Computed values

1. CaZnAsI (space group R-3m): r²SCAN+D3(BJ) E_f -1.3 eV/atom